- bismuth titanium niobium oxide (BiTiNbO6) (space group Pna2_1, no. 33): G0W0 from r2SCAN (with r2SCAN's spin-orbit coupling added) calculated minimum direct band gap (G0W0+SOC) 3.79 eV, calculated energy of the minimum direct gap above E_g in G₀W₀ with SO coupling 0.05 eV